According to GGA-PBEsol, cubic Ta₂MoHg (Fm3̄m) (at 8 GPa) has an a of 6.464 Å, a density of 16.19 g/cm³, a mean nearest-neighbour distance of 2.799 Å, a shortest Ta nearest-neighbour distance of 2.799 Å, a longest Ta–neighbour distance in the first coordination sphere of 2.799 Å and a relative volume change of -3.439 %.